DFT results

compound & space group & system & functional & remark & result \\
\hline
interstitial H atom near the interface of a SiO₂ layer on Si(110) & - & 7.5 Å on the Si side of interface 2, coordinated by 2 Si at charge +1 and by 1 Si at charge -1 & TASK & one site in one model; shallow levels aren't counted & stable charge with the Fermi level at the VBM of Si 1 e; stable charge with the Fermi level at the CBM of Si -1 e \\
SiCl3N(CH3)2 adsorbed on Si-terminated MnP-type RhSi(011) (axes b < a < c) & - & - & detailed balance with unit sticking on optB88-vdW//rev-vdW-DF2 & the same calculation in rev-vdW-DF2 missed its lab check on binding energies & log10 of the desorption rate constant in s⁻¹ (200 °C) 7.5; log10 of the desorption rate constant in s⁻¹ (300 °C) 9.4; log10 of the desorption rate constant in s⁻¹ (400 °C) 10.7 \\
α-quartz silica & P3₂21 & (As(Si)–N(O)) defect complex, charge state 0 & r2SCAN & - & Bader charge of O (mean over 2 atoms 2.2 Å from the defect's centre) -1.38 e; Bader charge of O (one atom 2.3 Å from the defect's centre) -1.37 e; Bader charge of Si (one atom 2.3 Å from the defect's centre) 3.19 e; Bader charge of O (one atom 3.0 Å from the defect's centre) -1.62 e; Bader charge of Si (one atom 3.2 Å from the defect's centre) 3.23 e; Bader charge of O (one atom 3.2 Å from the defect's centre) -1.62 e \\
H-covered Si(100)-p(2×1) with all dimers doubly occupied (one H per dimer Si) & - & C atom (in C7H10Ru; bonded to 2 H and 2 C) of the adsorbed product of the step Si-H* + Ru(EtCp)(dmpd) → Si-Ru(EtCp)* + Hdmpd (dmpd = 2,4-dimethylpentadienyl), at a coverage of 0.85/nm² & r2SCAN+rVV10 & the product may have lower forms & bond length C-H 1.10 Å; shortest bond length C-C 1.49 Å; longest bond length C-C 1.52 Å; height above the adsorbate-free surface's top heavy atom 3.9 Å \\
gas-phase reaction Co(EtCp)2 + HF → Co(EtCp)F + EtCpH & - & - & ωB97M-V//PBE0-D3(BJ) & not checked against measurements; a ground state's spin is unsure & reaction enthalpy at 298 K 56.3 kJ/mol; Gibbs energy of reaction at 298 K and 1 bar 31 kJ/mol; Gibbs energy of reaction at 500 K and 1 bar 16 kJ/mol; Gibbs energy of reaction at 700 K and 1 bar 2 kJ/mol \\
gas-phase reaction e + MnO(OH)₂ → Mn(OH)₂ + O⁺ + 2e & - & - & CCSD(T)//ωB97X-D3(BJ) & not checked against measurements; a large triples correction; spin-contaminated & thermochemical threshold energy at 0 K 16.58 eV \\
α-Al2O3 & R-3c & F on O's site next to F on O's site, charge -2, atom: F with 3 Al at 1.77 to 2.31 Å, 1 F at 2.13 Å and 3 O at 2.18 to 2.27 Å, part of the defect & HSE06 ΔSCF on r2SCAN geometries & such values missed their lab check, which had only other elements & core-level F 1s binding-energy shift (relative to F on O's site at charge +1) -4.56 eV \\
non-crystalline In-Zn oxide of metal composition In:Zn = 1:3 & - & Zn atom (bonded to 4 O; 2.79 Å from the defect) at an O vacancy holding one H (charge -1; as H on metal; the missing O was bonded to 1 In and 3 Zn; nearest metals Zn at 1.5 Å, Zn at 2.0 Å, Zn at 2.1 Å, In at 2.1 Å and In at 3.5 Å) & r2SCAN & not checked against measurements; a learned potential made the glass; it may ionize in a larger cell; metals trap two of the electrons, and in HSE06 such forms are almost never as stable as charge +1; without the cell's charged background, about 0.2 eV higher per unit of positive charge; with the core hole its sign may differ & initial-state Zn 1s binding-energy shift (relative to its element's mean in the defect-free film) 0.37 eV; initial-state Zn 1s binding-energy shift (relative to the same atom without the defect) 0.13 eV \\
O DB with two Hf back bonds near the amorphous HfO₂/monolayer WS₂ interface & - & at a depth of 1.4 Å in amorphous HfO₂ from interface 2 & HSE06+D3(BJ) & one site in one model; shallow levels aren't counted & stable charge across the gap of monolayer WS2 -1 e \\
monoclinic hafnia & - & Hfᵢ, spin state with total moment 0 μB for defect charge 0 and 1 μB for defect charge -1 & HSE06 & the host also self-traps holes; such energies were too low in their lab check & vertical emission energy if radiative (hole capture at charge -1) 4.52 eV \\
wurtzite AlN with Zr on 6.25% of the cation sites and compensating vacancies on 2.08% of the cation sites & - & (0001) film at +2% biaxial strain, one quasi-random Al44Zr3N48 cell, single domain & PBEsol & not checked against measurements & piezoelectric constant e33 2.63 C/m²; piezoelectric constant e31 -0.55 C/m²; piezoelectric constant e15 -0.17 C/m²; piezoelectric constant e31,f of a clamped film -1.77 C/m² \\
amorphous MoO3 with 4.1 OH per nm² (a model of molybdenum's native oxide) & - & reaction O-H* + HfCl4 → O-HfCl3* + HCl at a full inhibitor layer of 3-hexyne (bound by hexyne + H* → C6H11*; 2.7 per nm²), less one molecule per cell,, 1.46 nm² cell & rev-vdW-DF2//r2SCAN+rVV10 & not checked against measurements; a surface atom is drawn up, over an unknown barrier; from a constrained structure, not a true saddle; one patch of a glass that a learned potential made; the products lie above the transition state & transition-state energy (relative to the separated reactants) -0.63 eV; shift of the transition-state energy by the inhibitor (inhibited less uninhibited surface, each at its best site) -0.14 eV \\
amorphous Si₃N₄, surface groups: 4.3 NH₂/nm² + 4.3 NH/nm² & - & reaction N-H* + MoCl5 → N-MoCl4* + HCl at a full inhibitor layer of octylphosphonic acid (bound by OctPO3H2 + NH2* → PC8H18O3* + NH3; 4.3 per nm²), 1.16 nm² supercell & optB88-vdW//r2SCAN+rVV10 & not checked against measurements; from a constrained structure, not a true saddle; its edge-sharing tetrahedra may be unusually reactive; one patch of a glass that a learned potential made; other bonds change too; the slab has a lower form & transition-state energy (relative to the separated reactants) 4.42 eV; activation barrier (from the adsorbed state) 5.14 eV; shift of the transition-state energy by the inhibitor (inhibited less uninhibited surface, each at its best site) 5.44 eV \\
a-InGaZnO₄ (6.9 OH/nm²) & - & Si atom (bonded to 3 C, and to O of the surface) of intact adsorbed SiMe3Cl, at a coverage of 0.86/nm² & PBEsol ΔSCF on r2SCAN+rVV10 geometries & not checked against measurements; one small patch, and a learned potential made the glass; the surface is metastable, as it has a lower form; partly dissociated, with a bond stretched by over 18%; at best metastable, as a reacted form is lower & core-level Si 2p3/2 binding-energy shift (relative to Si bonded to 3 C and Cl in gaseous SiMe3Cl) -1.23 eV \\
an isolated pair of neutral H and Al atoms & - & lowest electronic state found, spin-unrestricted & scalar-relativistic r2SCAN & - & expectation value of S² (1.2 Å apart) 0.00; expectation value of S² (1.3 Å apart) 0.00 \\
AlH2(dmap) adsorbed on Al-terminated θ-CuAl2(001) & - & dmap: 1-dimethylamino-2-propoxide & rev-vdW-DF2 & - & zero-point energy change on adsorption 0.05 eV; net Bader charge on the adsorbate -0.84 e; work function change on adsorption (one adsorbate per 1.46 nm²) -1.28 eV; highest harmonic wavenumber of the adsorbate 3053 cm-1 \\
substrate-free ZrO₂ film 3 cation layers thick, cut parallel to the (112) plane of the tetragonal P42/nmc crystal & - & 3.6 x 3.6 x 5.2 Å reference cell for hkl, uncovered surfaces, symmetry kept fixed & r2SCAN+rVV10 & not checked against measurements & energy of the crystal that it was cut from relative to the bulk monoclinic (P21/c) phase 60.9 meV per cation \\
TiSi₂ (titanium disilicide) & Fddd & isolated 1.07 nm thick (001) slab, short axis a, long axis c, 5 layers of atoms, ordered F adsorption on the top surface only, areal density 5.1 at./nm², temperature 300 K, transport direction [100] & r2SCAN & not checked against measurements; for the clean film: magnetic here, unlike the bulk, perhaps spuriously; for the clean film: functionals differ widely on its moments & ratio to the clean film's ballistic conductance (along the same crystal direction) 0.895 \\
amorphous multicomponent oxide with In, Ga and Zn cations in a mole ratio of 1:1:2 & - & O atom (bonded to 2 In and 1 Zn; 3.86 Å from the defect) at an O vacancy holding one H (charge +1; as H on metal; the missing O was bonded to 1 In, 1 Ga and 2 Zn; nearest metals Zn at 1.6 Å, In at 2.0 Å, Ga at 2.5 Å, Zn at 3.1 Å and Zn at 3.3 Å) & LAK on r2SCAN geometries & such values missed their lab check; a learned potential made the glass; includes a lasting rearrangement of the glass & quadrupole coupling C_Q of ¹⁷O 4.06 MHz \\
cleavage of the Si–N bond in the silicon nitride model cluster Si(OH)₃-NH₂ by aqueous HF₂⁻ in the presence of NH₄⁺ & - & associative reaction path, 1 M etchant as a preformed complex, 3 added explicit waters & ωB97M-V/C-PCM//B3LYP-D4 & this method missed its lab check & Gibbs energy of the reactant complex relative to the separated reactants (25 °C) 4.8 kJ/mol; Gibbs energy of the first transition state relative to the separated reactants (Si-F forms, 25 °C) 23.4 kJ/mol; Gibbs energy of the intermediate relative to the separated reactants (adduct, 25 °C) -29.9 kJ/mol; Gibbs energy of the second transition state relative to the separated reactants (Si-N breaks, 25 °C) -18.2 kJ/mol; Gibbs energy of the product complex relative to the separated reactants (25 °C) -39.6 kJ/mol \\
gas-phase reaction SbH2(NCO) → SbH + HNCO & - & - & r2SCAN-D4//PBE0-D3(BJ) & not checked against measurements; the products need a change of spin & activation enthalpy at 298 K (one step) 186.3 kJ/mol \\
alpha-germanium selenide & - & La(Ge) & DD-RSH-CAM + a hydrogenic model with r2SCAN's band mass & less sure for a partly filled d or f shell; this method missed its lab check & transition level above valence band (+1/0) 1.29 eV; transition level below conduction band (+1/0) 0.01 eV \\
NO adlayer on the Sc/Si-terminated ScSi(010) surface (c < a < b) & - & surface cell area 1.16 nm² & harmonic free energies on r2SCAN+rVV10//rev-vdW-DF2 & not checked against measurements; rough, and ignores reactions; a lower bound, as no denser layer was counted & equilibrium coverage (200 °C, under 10 Pa of NO) 8.6 per nm²; equilibrium coverage (300 °C, under 10 Pa of NO) 8.6 per nm²; equilibrium coverage (400 °C, under 10 Pa of NO) 8.6 per nm² \\
P substituting for W at the (112)[1-10] symmetric tilt grain boundary in C11b WSi2 & - & one solute atom per 0.82 nm² & r2SCAN & not checked against measurements & Rice-Wang change in the work of separation per solute atom (negative if embrittling) (solute left where the cleavage finds it) -2.06 eV; change in the work of separation per area (solute left where the cleavage finds it) -0.40 J/m²; free-surface segregation energy from a substitutional site in bulk WSi2 (negative if bound) (solute left where the cleavage finds it) -4.63 eV \\
missing O atom with Cl added, near the boundary of amorphous SiO₂ on amorphous InGaZnO₄ & - & at a depth of 0.3 Å in amorphous SiO₂ from interface 1 & r2SCAN & one site in one model; a nearby site is lower; a lower state of another sort isn't counted; not checked against measurements & binding energy (positive if bound) relative to a free Cl atom (Fermi level at the VBM of amorphous InGaZnO4) 1.77 eV; binding energy (positive if bound) relative to a free Cl atom (Fermi level at mid-gap of amorphous InGaZnO4) 2.53 eV; binding energy (positive if bound) relative to a free Cl atom (Fermi level at the CBM of amorphous InGaZnO4) 3.28 eV \\
glassy In₂O₃ & - & O atom (bonded to 4 In; 3.12 Å from the defect) at interstitial H (charge -1; as a hydroxyl; nearest metals In at 2.6 Å, In at 2.7 Å, In at 2.8 Å, In at 2.9 Å and In at 2.9 Å) & HSE06 on r2SCAN geometries & such values missed their lab check; a learned potential made the glass; it may ionize in a larger cell; metals trap two of the electrons, and in HSE06 such forms are almost never as stable as charge +1; includes a lasting rearrangement of the glass & quadrupole coupling C_Q of ¹⁷O 2.39 MHz \\
the gas-phase ion-pair formation e⁻ + BCl3(PMe3) → BCl2(PMe3)⁺ + Cl⁻ + e⁻ & - & - & ωB97M-V//ωB97X-D3(BJ) & not checked against measurements & thermochemical threshold energy at 0 K 6.44 eV \\
amorphous multicomponent oxide with In, Ga and Zn cations in a mole ratio of 3:1:2 & - & O atom (bonded to 1 In, 1 Ga and 1 Zn; 3.78 Å from the defect) at an O vacancy (charge +2; the missing O was bonded to 1 In and 3 Zn; nearest metals Zn at 2.2 Å, In at 2.3 Å, Zn at 2.5 Å, Zn at 2.5 Å and Zn at 3.4 Å) & r2SCAN & such values missed their lab check; a learned potential made the glass & quadrupole coupling C_Q of ¹⁷O 4.69 MHz; field-gradient asymmetry η 0.32 \\
amorphous In-Ga-Zn oxide (In:Ga:Zn = 2:3:1) & - & metal with a share of the trapped electrons at interstitial H (charge -1; with two electrons trapped on metals) & LAK ΔSCF on r2SCAN geometries & not checked against measurements; a learned potential made the glass; most sites may ionize in a larger cell; some sites include a lasting rearrangement of the glass; most sites are probably less stable than at charge +1 & scatter (1σ) of the core-level In 3d binding-energy shift (over 7 sites where that is In) 0.28 eV \\
SrAg4Sb2 & R-3m & r2SCAN structure & r2SCAN with spin–orbit coupling + Boltzmann transport with a constant relaxation time & the same calculation in r2SCAN missed its lab check on Hall coefficients for a constant mean free path; the mean Hall coefficient's sign depends on the scattering that is assumed & ordinary weak-field Hall coefficient at 295 K (negative if electron-like) (field along a) -26.9 ×10⁻¹⁰ m³/C; ordinary weak-field Hall coefficient at 295 K (negative if electron-like) (field along c) 45.2 ×10⁻¹⁰ m³/C; ordinary weak-field Hall coefficient at 295 K (negative if electron-like) (averaged over directions) -2.84 ×10⁻¹⁰ m³/C \\
amorphous In-Ga-Zn oxide (In:Ga:Zn = 2:1:2) & - & In atom (bonded to 5 O; 3.95 Å from the defect) at interstitial H (charge -1; as a hydroxyl; nearest metals Zn at 2.4 Å, Zn at 2.4 Å, Zn at 2.6 Å, In at 2.9 Å and In at 3.0 Å) & r2SCAN & not checked against measurements; a learned potential made the glass; it may ionize in a larger cell; metals trap two of the electrons, and in HSE06 such forms are almost never as stable as charge +1; includes a lasting rearrangement of the glass; without the cell's charged background, about 0.2 eV higher per unit of positive charge; with the core hole its sign may differ & initial-state In 1s binding-energy shift (relative to its element's mean in the defect-free film) 0.06 eV; initial-state In 1s binding-energy shift (relative to the same atom without the defect) -0.18 eV \\
Cu at the Σ9 (114)[1-10] symmetric tilt grain boundary in bcc Mo & - & substituting on the most compressed Mo site, one solute atom per 0.84 nm² & r2SCAN & this method missed its lab check & segregation energy from a substitutional site in bulk Mo (negative if bound) -1.08 eV \\